First-principles data

Within r2SCAN meta-GGA, the (10-10) surface of V4Au2CN (P-3m1) (5.0 Å slab) (remark: doubtful: the cells may be in different spin or electronic states, so their differences needn't come from the stated change) is found to have a surface energy γ of 2.28 J m⁻².
Within MS-B86bl, the (110) surface of Ta4WRu (P4/mmm) (9.0 Å film) (remark: doubtful: it includes the strain energy of another functional's geometry) is found to have a surface energy γ of 2.85 J m⁻².
Within EAM (force field), the (110) surface of PtAg (P4/nmm) (3.9 Å slab) is found to have a surface energy γ of 1.73 J m⁻².
Within rMS-RPBEl, the (110) surface of VCr2Mn (F-43m) (6.0 Å slab) (remark: doubtful: it includes the strain energy of another functional's geometry) is found to have a surface energy γ of 3.34 J m⁻².
The (001) surface of LaAgCu (C2/m) (11.5 Å slab) was studied in r2SCAN meta-GGA, where its surface energy γ equals 0.95 J m⁻².
The (11-20) surface of NaGeBiTe3 (P3m1) (10.8 Å slab) was studied in rVV10 (remark: doubtful: it includes the strain energy of another functional's geometry), where its surface energy γ equals 0.51 J m⁻².
The (10-10) surface of MgCeCu2 (P63/mmc) (3.9 Å slab) was studied in DFT (PBEsol), where its surface energy γ equals 1.55 J m⁻².
The (100) surface of CsGaP (Immm) (5.8 Å film) was studied in r²SCAN+D3(BJ)-ATM+SOC (remark: doubtful: it includes the strain energy of another functional's geometry), where its surface energy γ equals 0.77 J m⁻².